DFT results

- GaPd6Ca2 (space group #12), Zn_Pd (11-fold site), 1 out of 24: PET-OMat-S (machine-learned potential) energy of substitution -0.19 eV
- NiSc (space group #221): HSE06 calculated band gap 0.00 eV
- Ni2YbGe2(100) surface (space group #139), 8.0 Å thick film: PBEsol (remark: doubtful) density of states within about 0.2 eV of the Fermi energy 1.645 states/eV per atom
- Cu6Co (space group #166): PET-OMat-S (machine-learned potential) (remark: without LO-TO splitting) highest phonon wavenumber at q = 0 (without LO–TO splitting) 260 cm-1